Computed values

F/Si(100)-(2×1) with F-Si-Si-F dimers, etch step (*Si)2(*SiF)Si• + Br2(g) → (*Si)2(*SiF)SiBr + Br(g) (the dangling bond taking Br from Br2), 1.18 nm² supercell by HSE06-D3(BJ)//r2SCAN+rVV10 (remark: its k-points omit Γ, so the gap may be too wide) => computed initial thin-slab band gap including surface states 1.44 eV, HOMO level of the slab before the etch step (E_vac = 0) -6.73 eV, lowest unoccupied level of the slab relative to the vacuum level before reaction -5.29 eV
β-Si3N4(0001) with 6.0 NH2 and 6.0 NH per nm², reaction N-H* + SiH2Cl2 → N-SiHCl2* + H2 (first ligand exchange), 1.50 nm² cell by r2SCAN+rVV10 => computed band gap of the thin slab before the reaction step (surface states included) 3.70 eV
α-cristobalite SiO₂(101) at a single-silanol coverage of 4.9 groups/nm², etch step (*O)3SiF + CHF3(g) → (*O)2SiF2 + *OCHF2 (CHF3 breaking the Si-O back bond), 1.63 nm² supercell by HSE06-D3(BJ)//r2SCAN+rVV10 => computed initial thin-slab band gap including surface states 7.76 eV, HOMO level of the slab before the etch step (E_vac = 0) -9.13 eV, lowest unoccupied level of the slab relative to the vacuum level before reaction -1.37 eV, computed band gap of the thin slab at the transition state, including surface states 3.74 eV, computed bandgap of the thin slab with surface states in the adsorbed-product configuration 7.71 eV
H-terminated Ge(111) (one H per surface Ge atom), etch step (*Ge)3GeH + HCl(g) → (*Ge)3GeCl + H2(g) (HCl replacing H), 1.25 nm² supercell by r2SCAN+rVV10 (remark: its k-points omit Γ, so the gap may be too wide) => computed initial thin-slab band gap including surface states 1.49 eV, computed band gap of the thin slab at the transition state, including surface states 1.28 eV, computed electronic gap of the thin product slab (surface states included, no gas-phase products present) 1.49 eV